A nearest-neighbor N(i)–Sc(Ga) pair in wurtzite GaN (charge +2, spin 1/2, about Cs symmetry, nucleus: Ga with 3 N at 1.87 Å, 2.56 Å from the atom with the most spin) was studied in HSE (remark: the isotropic part lacks core polarization), where its principal ⁶⁹Ga hyperfine value (smallest in size) equals 4.59 MHz, its principal ⁶⁹Ga hyperfine value (middle in size) equals 4.72 MHz and its principal ⁶⁹Ga hyperfine value (largest in size) equals 5.62 MHz.
Mg on Al's site next to Si on Al's site in alpha-Al2O3 [R-3c] (in its lowest form at each charge) was studied in r²SCAN (remark: the pair may not be bound; its two charges lie on unlike sites or axes; not checked against measurements), where its transition level above valence band (0/-2) equals 6.57 eV, its pressure coefficient of the transition level's height above the valence band (0/-2) equals 40 meV/GPa and its pressure coefficient of the transition level's depth below the conduction band (0/-2) equals 9 meV/GPa.
Within rev-vdW-DF2 on r2SCAN+rVV10 geometries, the reaction As-As + HF → As-F + H-As of one molecule with one As-As bond in amorphous As2Se3 (at one 2.55 Å bond picked for a low transition state, with the attacked As bonded to 2 Se and 1 As, and the leaving As to 2 Se and 1 As at angles of 101° and 103° to the bond) (remark: the same calculation in r2SCAN+rVV10 missed its lab check on reaction energies; a learned potential made the glass) is found to have a reaction energy (from the free gas and the empty glass, negative if favourable) of 0.08 eV.
the product complex (PC) of the gas-phase protolysis reaction PtF6 + CH3C(O)OH → Pt(CH3C(O)O)F5 + HF (triplet electronic state) was studied in ωB97X-D3(BJ), where its Pt-F distance (bond that the reaction breaks) equals 3.73 Å, its Pt-F Mayer bond order (bond that the reaction breaks) equals 0.02, its H-O distance (bond that the reaction breaks) equals 2.77 Å, its H-O Mayer bond order (bond that the reaction breaks) equals 0.00, its Pt-O distance (bond that the reaction forms) equals 2.03 Å and its Pt-O Mayer bond order (bond that the reaction forms) equals 0.53.
Within HSE, an O vacancy with added 2 F near the interface of Si4O5N2 on Si(001) (0.3 Å into the amorphous Si4O5N2 from interface 1) (remark: one site in one model; one charge is only metastable; its depth differs with its charge; this method missed its lab check) is found to have a transition level above valence band of Si (+2/+1) of -0.26 eV, a transition level above valence band of Si (+2/0) of -0.71 eV and a transition level above valence band of Si (+1/0) of -1.16 eV.
Within HSE06 ΔSCF on r2SCAN+rVV10 geometries, an O atom (bonded to Si and Ge of the surface) of reacted RuO4 (split into O2Ru (on Ge and Si), O (on Ge and Si) and O (on Si)) on dimerized (100) surface of Si0.5Ge0.5 with (2×1) periodicity and one chlorine atom adsorbed on each dimer atom (adsorption density 0.82 nm⁻²) (remark: not checked against measurements; one random arrangement of the alloy; other products may be lower) is found to have a core-level O 1s binding-energy shift (relative to O bonded to Ru in gaseous RuO4) of -2.83 eV.
the reaction Mo(NH3)P(PF3)3* → Mo(NH3)P(PF3)2* + PF3* on Mo/N-terminated β-Mo2N(001) was studied in RPBE//rev-vdW-DF2, where its activation barrier from the adsorbed reactant equals 0.83 eV.
A Cl atom (in ClH2Si; bonded to Si, and to Zr of the surface) of the adsorbed product of the step O-H* + SiH2Cl2 → O-SiH2Cl* + HCl on surface-hydroxylated m-ZrO2(-111) (4.5 OH_br/nm²) (adsorption density 0.75 nm⁻²) was studied in r2SCAN+rVV10 (remark: the product may have lower forms), where its bond length Cl-Si equals 2.31 Å, its bond length Cl-Zr (to the surface) equals 2.69 Å and its height above the adsorbate-free surface's top heavy atom equals 1.1 Å.
a bilayer of HfSSe (S-Hf-Se from the bottom) on HfSSe (Se-Hf-S from the bottom) in AcB CaB stacking (bottom-up stacking notation, uppercase anions) was studied in rev-vdW-DF2 with spin-orbit coupling (remark: not checked against measurements), where its mean electrostatic potential at the upper layer's atoms minus the lower's equals -18.2 mV.
Within r2SCAN ΔSCF on r2SCAN+rVV10 geometries, a surface Hf atom (bonded to 5 O, and to N of the adsorbate; 0.8 Å below the adsorbate-free surface's top heavy atom) beside intact adsorbed NH3 on clean monoclinic HfO2(001) surface (adsorption density 0.95 nm⁻²) (remark: its lab check passed, but had no case like this; the surface is metastable, as it has a lower form; its calibration, in a metal, may not carry over; less sure for a transition metal in a compound) is found to have a core-level Hf 4f7/2 binding energy (from the vacuum level of the adsorbate-free surface, calibrated to one measured line) of 22.13 eV.
A nearest-neighbor N(O)–C(O) pair in α-quartz SiO2 (lowest formation energy configuration for each q) was studied in HSE (remark: depends on the cell's size; not checked against measurements), where its change in formation energy at a hydrostatic volume change of -1.5% (charge +1, Fermi level at the valence band top) equals -94 meV, its change in formation energy at a hydrostatic volume change of +1.5% (charge +1, Fermi level at the valence band top) equals 109 meV, its change in formation energy at -2% biaxial strain in the (001) plane (charge +1, Fermi level at the valence band top) equals -278 meV, its change in formation energy at +2% biaxial strain in the (001) plane (charge +1, Fermi level at the valence band top) equals 374 meV, its change in formation energy at -1% strain under uniaxial stress along [100] in the most favourable orientation (charge +1, Fermi level at the valence band top) equals -139 meV and its change in formation energy at +1% strain under uniaxial stress along [100] in the most favourable orientation (charge +1, Fermi level at the valence band top) equals 13 meV.
Within HSE06 (partly with r2SCAN force constants) + T-matrix and Boltzmann transport, Nb(Ge) in diamond-cubic Ge (charge state +1, off-site Nb (interstitial–vacancy-like), free-carrier scattering neglected, defect concentration 1×10²⁰ cm⁻³) (remark: the same calculation in r2SCAN missed its lab check on dopants that give free carriers; rough, as its electronic state depends on the k-points; the force constants are rough) is found to have a lattice thermal conductivity at 300 K (with only the defect's mass change) of 64.5 W/(m K) and a lattice thermal conductivity at 300 K (with only the defect's force-constant change) of 32.9 W/(m K).
Within r²SCAN, an O atom (bonded to 1 Ga and 3 Zn; 2.88 Å from the defect) at an O vacancy holding one H (charge -1; as H on metal; the missing O was bonded to 1 Ga and 2 Zn; nearest metals Zn at 1.5 Å, Ga at 1.6 Å, Zn at 1.9 Å, Ga at 3.2 Å and Zn at 3.2 Å) in amorphous GaZnO_x (Ga/Zn = 1/2) (remark: not checked against measurements; a learned potential made the glass; metals trap two of the electrons, and in HSE06 such forms are almost never as stable as charge +1; without the cell's charged background, about 0.2 eV higher per unit of positive charge; with the core hole its sign may differ) is found to have an initial-state O 1s binding-energy shift (relative to its element's mean in the defect-free film) of -0.23 eV and an initial-state O 1s binding-energy shift (relative to the same atom without the defect) of -0.01 eV.
The etch step (*As)2(*AsCl)GaCl → the surface without it + GaCl(g) (GaCl leaving; once the site has reacted with 1 Cl2) on clean GaAs(110) surface (1.35 nm² surface cell) was studied in RPBE//r2SCAN+rVV10 (remark: not checked against measurements; a spin crossing wasn't calculated; it's only for a move to another site; the saddle may be that of another motion), where its overall barrier (largest rise from any state to a later one, desorption included) equals 2.00 eV.
Within DD-PBE0 on HSE06 geometries, a nearest-neighbor V(N)–Sc(Al) pair in wurtzite AlN [P63mc, no. 186] (charge 0, spin 1/2, about Cs symmetry, nucleus: Al with 4 N at 1.87 to 1.90 Å, 5.35 Å from the atom with the most spin, mean of 2 alike) (remark: the isotropic part lacks core polarization) is found to have an isotropic ²⁷Al hyperfine coupling a of 22.9 MHz and an axial ²⁷Al hyperfine coupling b (A∥ = a + 2b) of 1.61 MHz.
Within r²SCAN, the O atom (of those within 4 Å) whose 1s level changes most at an O vacancy (charge +2) in amorphous In-Ga-Zn oxide (In:Ga:Zn = 2:1:3) (remark: such values missed their lab check; a learned potential made the glass; some sites include a lasting rearrangement of the glass) is found to have a size of the quadrupole coupling C_Q of ¹⁷O (mean over 30 sites) of 2.83 MHz, a size of the quadrupole coupling C_Q of ¹⁷O (lowest of 30 sites) of 1.02 MHz, a size of the quadrupole coupling C_Q of ¹⁷O (highest of 30 sites) of 6.19 MHz, a scatter (1σ) of the size of the quadrupole coupling C_Q of ¹⁷O (over 30 sites) of 1.37 MHz, a size of the quadrupole coupling C_Q of ¹⁷O (mean over the 3 sites where it's bonded to 3 In and 1 Zn) of 2.00 MHz and a size of the quadrupole coupling C_Q of ¹⁷O (mean over the 5 sites where it's bonded to 1 In, 1 Ga and 2 Zn) of 2.69 MHz.